Simulation summary

Pd3Se4 (No. 141), chlorine-on-selenium substitution (Cl_Se), sublattice concentration 1/16 by r2SCAN+SOC (remark: doubtful: it includes the strain energy of another functional's geometry) → ΔE_sub -0.07 eV
Zn4Cd4S5Te3 (No. 156), chlorine-on-sulfur substitution (Cl_S) (site 5 of 5), sublattice concentration 1/15 by r2SCAN+rVV10 → ΔE_sub 0.81 eV
stannite-type copper zinc tin selenide, boron-on-tin substitution (B_Sn), sublattice concentration 1/4 by r2SCAN+SOC (remark: doubtful: it includes the strain energy of another functional's geometry) → ΔE_sub 1.38 eV
Sb3AsS6 (No. 11), phosphorus-on-sulfur substitution (P_S) (site 3 of 6), sublattice concentration 1/24 by rVV10 → ΔE_sub 1.45 eV